Mg$_{3}$Zn$_{2}$Se$_{5}$ (space group I$\bar{4}$m2) was studied in HSE06, where its calculated E$_{g}$ equals 3.0 eV.